Simulation summary

Within r2SCAN, Cd substituting for Al (site 7 of 7) in Cu5Al11 (P4mm) (9.09% Cd) is found to have a DOS near EF (about ±0.4 eV) of 0.330 states/eV per atom. A neutral missing titanium atom in TiCo4Al3 (I4/mmm) (cell size N_atoms = 32) was studied in PBEsol+SOC, where its DOS near EF (about ±0.4 eV) equals 0.541 states/eV per atom, its net magnetic moment of the simulation cell (spin only) equals 0.017 μ_B and its largest on-site spin moment equals 0.004 μ_B. Substitutional silver on the zinc site (next to 4 Nb and 8 Zn) in ZrNbZn6 (P4/mmm) (on 1 of 24 sublattice sites) was studied in BEEF-vdW, where its DOS near EF (about ±0.4 eV) equals 0.604 states/eV per atom. Within r2SCAN, In substituting for Bi in Sr4GaBi (C2/c) (1 in 4) is found to have a DOS near EF (about ±0.4 eV) of 0.671 states/eV per atom. Tl4Cr2F2ICl5 (C2/m) was studied in r2SCAN, where its DOS near EF (about ±0.4 eV) equals 0.122 states/eV per atom, its spin polarisation in the vicinity of the Fermi level equals 81.80 %, its largest on-site spin moment equals 3.245 μ_B and its energy of mixing ΔE_mix (reference states: Tl2CrFCl3 and Tl2CrFI3, both in space group Immm) equals 26.96 meV/atom. Within PBEsol, substitutional cobalt on the nickel site in Zr2Ti3Ni2 (C2/m) (on 1 of 8 sublattice sites) is found to have a DOS near EF (about ±0.4 eV) of 1.176 states/eV per atom. Within LDA, a neutral missing lanthanum atom (site 3 of 4) in La9ScSn2 (P4/mmm) (cell size N_atoms = 24) is found to have a DOS near EF (about ±0.4 eV) of 1.294 states/eV per atom. Within LAK, substitutional iodine on the sulfur site in 1T-TaS2 (P-3m1) (dopant: I, 12.5%) is found to have a DOS near EF (about ±0.4 eV) of 0.485 states/eV per atom. W substituting for Nb (site 1 of 2) in NbSe2 (P63/mmc) (6.25% W) was studied in GFN1-xTB (tight binding), where its DOS near EF (about ±0.4 eV) equals 0.934 states/eV per atom. Substitutional sulfur on the nitrogen site (site 3 of 7) in V2W6CN7 (P3m1) (dopant: S, 14.3%) was studied in r2SCAN, where its DOS near EF (about ±0.4 eV) equals 0.427 states/eV per atom. Within PBEsol, LuPd4 (I4/m) is found to have a DOS near EF (about ±0.4 eV) of 0.473 states/eV per atom. Within r2SCAN, Fe13Co3 (P4/mmm) is found to have a DOS near EF (about ±0.4 eV) of 0.551 states/eV per atom, a spin polarisation in the vicinity of the Fermi level of -48.66 % and a largest on-site spin moment of 2.836 μ_B. Within PBEsol, W2Mo2NbCrC6 (Cm) (remark: doubtful: it relaxed to a cell whose proportions differ from the given one's by over 8%) is found to have a DOS near EF (about ±0.4 eV) of 0.344 states/eV per atom, a polycrystalline shear modulus in the Voigt-Reuss-Hill approximation of 231.6 GPa, an E_VRH of 572.2 GPa, a frequency of the highest optical mode at Γ in the computed cell of 674.0 cm^-1, an energy of mixing ΔE_mix (reference states: WMoCrC3 and WMoNbC3, both in space group Amm2) of 5.249 meV/atom and a ν_VRH of 0.236. Within r2SCAN, a neutral C-on-Ge antisite in GeSi3C (R-3m) (40-atom cell) is found to have a DOS near EF (about ±0.4 eV) of 0.089 states/eV per atom. Within r²SCAN+SOC, Pt3In2 (P6_3/mmc) is found to have a DOS near EF (about ±0.4 eV) of 0.249 states/eV per atom. Pb substituting for Rh in L12 TaRh3 (Pm-3m) (1 in 24) was studied in r²SCAN+rVV10, where its DOS near EF (about ±0.4 eV) equals 0.525 states/eV per atom. Within SG4, ZrCuGeAs (P4/nmm) is found to have a DOS near EF (about ±0.4 eV) of 0.194 states/eV per atom. Within HSE06, substitutional gold on the zinc site (site 2 of 2) in Ti12AgZn3 (P4/mmm) (on 1 of 6 sublattice sites) is found to have a DOS near EF (about ±0.4 eV) of 0.887 states/eV per atom. Within PBEsol, substitutional zirconium on the strontium site in Sr3Ta4O12 (Im-3) (on 1 of 6 sublattice sites) is found to have a DOS near EF (about ±0.4 eV) of 0.281 states/eV per atom. Substitutional copper on the iron site in ScFe4P2 (P4_2/mnm) (on 1 of 16 sublattice sites) was studied in r2SCAN, where its DOS near EF (about ±0.4 eV) equals 0.534 states/eV per atom, its spin polarisation in the vicinity of the Fermi level equals -37.82 %, its net magnetic moment of the simulation cell (spin only) equals 37.13 μ_B and its largest on-site spin moment equals 2.683 μ_B. Zr4Ta4Rh (I4/mmm) was studied in LDA, where its DOS near EF (about ±0.4 eV) equals 1.264 states/eV per atom. Within optB88-vdW, substitutional selenium on the arsenic site (site 1 of 2) in In8N3As5 (I-4m2) (on 1 of 10 sublattice sites) is found to have a DOS near EF (about ±0.4 eV) of 0.147 states/eV per atom. Substitutional hafnium on the calcium site in CaY2InN (P4/mmm) (dopant: Hf, 25%) was studied in HSE06, where its DOS near EF (about ±0.4 eV) equals 0.272 states/eV per atom. Within HSE06, substitutional aluminum on the silicon site in Mg3Si2 (P4/mbm) (on 1 of 16 sublattice sites) is found to have a DOS near EF (about ±0.4 eV) of 0.230 states/eV per atom.